Calculated properties

## CaPdZnSi2 (I-4m2)
r2SCAN results
bulk resistivity at room temperature: 11.0 μΩ cm

## monoclinic La₂Ru₂Ga₂C (C2/m)
r2SCAN results
bulk resistivity at room temperature: 59.0 μΩ cm

## orthorhombic CaLaPtZn (Amm2)
PBEsol with spin–orbit coupling results
bulk resistivity at room temperature: 48.0 μΩ cm

## tetragonal YAg₂Si₂ (I4/mmm)
r2SCAN results
bulk resistivity at room temperature: 12.0 μΩ cm